Calculated properties

Crystal; Space group; Case; Method; Extinction ratio of the wire grid at 193 nm [dB]; Optical transmission through the wire-grid polarizer (WGP) at 193 nm [%]
Cu2V2O7; P2_1/c; gap: HSE06, wavelength: 193, period: 100, width: 27, height: 150; Meep, on r²SCAN+U with the gap of HSE06; 48.0; 35